Computed values

Calculations on the reaction Si-H* + WCl5 → Si-WCl4* + HCl (ligand exchange on a hydrogen-ended surface) on Si(100)-(2×1) with a monolayer of hydrogen (one H on every dimerized Si) (periodic cell with a 1.18 nm² cross section) with r2SCAN+rVV10 (remark: its k-points omit Γ, so the gap may be too wide) yield a pre-reaction HOMO level of the slab relative to E_vac of -5.25 eV, a slab LUMO energy relative to vacuum before the reaction step of -3.56 eV and an energy of the slab's highest occupied state with respect to vacuum after reaction and desorption of any gaseous byproduct of -5.52 eV.
With r2SCAN+rVV10, we obtain for the etch step (*O)3Si(OH) + HF(g) + H2O(g) → (*O)2SiF(OH) + *OH + H2O(g) (HF breaking the Si-O back bond, with H2O as the proton's relay) on α-SiO2 (quartz) (10-10) with 7.6 vicinal Si–OH per nm² (periodic slab with a lateral area of 1.31 nm²) an E_HOMO (slab, before reaction, vs. vacuum) of -8.50 eV, a lowest unoccupied level of the slab relative to the vacuum level before reaction of -2.06 eV and a difference in outward supercell dipole between the transition state and the starting surface (TS minus surface) of 0.36 e Å.
With r2SCAN+rVV10, we obtain for the etch step (*N)SiF3 + COF2(g) → *N(COF) + SiF4(g) (COF2 breaking the last Si-N back bond; once the site has reacted with 2 HF) on F/NH-terminated β-Si3N4(0001) (6.0 F/nm², 6.0 NH/nm²) (periodic slab with a lateral area of 1.50 nm²) (remark: one edge is a state of the slab's back) an E_HOMO (slab, before reaction, vs. vacuum) of -6.38 eV, a lowest unoccupied level of the slab relative to the vacuum level before reaction of -1.76 eV and an E_HOMO − E_vac of the slab (after the step, any gaseous product desorbed) of -6.51 eV.
With r2SCAN+rVV10, we obtain for the etch step (*Ge)GeF3 + H2O(g) → *GeH + GeF3(OH)(g) (H2O breaking the last Ge-Ge back bond; once the site has reacted with 2 F2) on (111) surface of germanium with every outermost atom terminated by a single fluorine atom (periodic slab with a lateral area of 1.25 nm²) (remark: an adsorbed atom starts beneath the surface; its k-points omit Γ, so the gap may be too wide; may include the relief of strain in an etched pit; other bonds change too) an E_HOMO − E_vac of the slab (after the step, any gaseous product desorbed) of -7.42 eV and a lowest unoccupied energy level of the slab relative to vacuum after the reaction step and removal of any gaseous product of -5.92 eV.